Simulation summary

Calculations on trigonal TiSSe in P-3m1 with DFT (LDA) (remark: doubtful: it includes the strain energy of another functional's geometry) yield a heat of formation of -1.17 eV/atom. With DFT-PBE, we obtain for Nd2MnO4 in I4/mmm a density ρ of 7.002 g/cc, a ⟨d_NN⟩ of 2.164 Å, a unit-cell parameter a of 3.918 Å, a c lattice constant of 12.59 Å and an avg. NN distance at the Mn site (4 neighbors) of 1.959 Å.